r2SCANh predicts that zircon-type yttrium orthoarsenate has a theoretical least direct gap of 5.94 eV. RPBE gives NiTa2O6 in P42/mnm an electronic permittivity of 6.38. revPBE+D3 gives orthorhombic molybdic oxide (remark: D3 may have made this false; the highest polar mode's) a TO phonon at Γ of 1023 cm⁻¹. B3LYP gives rutile-type zinc difluoride a highest phonon at Γ with LO-TO splitting of 503 cm⁻¹.